ZrTi₆Sb₆ in P6/mmm, (10-11) surface, d_slab = 4.3 Å by DFT-r2SCAN => work function 4.42 eV
Sr₂Cu, (110)-oriented slab, ≈8 Å thick, Cu → Mg substitution at the outermost Cu sites by DFT-r2SCAN => work function 2.97 eV
Sc₂InN in Cmcm, (001) surface, d_slab = 6.7 Å by DFT-PBEsol => work function 3.47 eV
BaMg₂AgZn in I4mm, (100) surface, d_slab = 4.6 Å by HISS => work function 2.78 eV
ErFe₂B₂ in I4/mmm, (100) surface, d_slab = 3.6 Å by DFT-PBEsol => work function 3.08 eV
Mg₂La₃Au₃Sn in Amm2, (010) surface, d_slab = 6.5 Å by r2SCAN+SOC => work function 2.89 eV
AuSn₅P₄ in I4/mmm, (100) surface, d_slab = 7.8 Å by DFT-r2SCAN => work function 4.74 eV
W₂NiP₃ in C2/m, (100) surface, d_slab = 18.2 Å by r2SCAN+SOC => work function 4.62 eV
Au₇Ag₆ in R-3m, (10-11) surface, d_slab = 9.3 Å by DFT-r2SCAN => work function 4.57 eV
Ca₅LaN₄ in C2/m, (010) surface, d_slab = 3.6 Å by DFT-PBEsol => work function 2.16 eV
La₄In₃ in R-3, (11-20) surface, d_slab = 14.6 Å by BEEF-vdW => work function 2.93 eV
Ir4Rh4Ni in I4/mmm, (110) surface, 11.3 Å film by DFT (LDA) => work function 5.34 eV
SrAl, (11-20)-oriented slab, ≈9 Å thick, Al → In substitution at the outermost Al sites by DFT-r2SCAN => work function 3.37 eV
CaMgIn in P-62m, (10-10) surface, d_slab = 6.9 Å by SG4 => work function 2.90 eV
IrRhNi2Al4 in P4/mmm, (110) surface, 4.1 Å film by DFT (LDA) => work function 4.94 eV
CaZn₃Al in I4mm, (100) surface, d_slab = 10.4 Å by DFT (LDA) => work function 3.97 eV